First-principles data

PBEsol run on GaMo₂C(112̄0) slab in R3m, #160, 4.5 Å thick film finished: calculated band gap = 0.00 eV [experiment: bulk GaMo2C (MAX phase, P63/mmc): band gap = 0 eV (a metal, no gap)]
HSE06 run on NbLa₆O₁₂(112̄0) slab in R3̄, #148, 10.2 Å thick film finished: calculated band gap = 0.00 eV
HSE06 run on Mg4CuIn in C2/c finished: calculated band gap = 0.00 eV
HSE06+D3 run on HgTeSe₂ in C2/m, #12, sheet, thickness of 3 layers finished: calculated band gap = 1.24 eV
HSE06 run on CuMo(101) slab in P4/mmm, #123, 8.7 Å thick film finished: calculated band gap = 0.00 eV
HSE06 run on AlCd₂AgO₄(100) slab in I4̄2m, #121, 10.1 Å thick film finished: calculated band gap = 1.58 eV
HSE06 run on CaBe2Ge2-type Pd₂SrSb₂(100) slab, 11.6 Å thick film finished: calculated band gap = 0.00 eV [experiment: bulk Pd2SrSb2 (CaBe2Ge2 type, P4/nmm): band gap = 0 eV (a metal, no gap)]
PBEsol+DMFT run on Hf2NiP in P21/m, (010) surface, 3.6 Å film finished: calculated band gap = 0.00 eV
HSE06 run on GaBaSbF(101) slab in P4/nmm, #129, 8.3 Å thick film finished: calculated band gap = 0.69 eV
HSE06 run on PdCa₃Ba(100) slab in I4mm, #107, 8.6 Å thick film finished: calculated band gap = 0.00 eV
r2SCAN run on Sr₄SbTe₂Cl(100) slab in I4/mmm, #139, 13.0 Å thick film finished: calculated band gap = 1.51 eV
SOGGA run on ordered Hf₀.₅Zr₀.₅Pd₂In in P6̄m2, #187 finished: calculated band gap = 0.00 eV